Calculated properties

r²SCAN with semicore states run on amorphous InGaZnO₄, O atom (bonded to 2 In and 2 Zn at 1.99 to 2.22 Å), quenched sample no. 4, free of defects (remark: such values missed their lab check; a learned potential made the glass) finished: oxygen-17 quadrupolar coupling C_Q = 1.86 MHz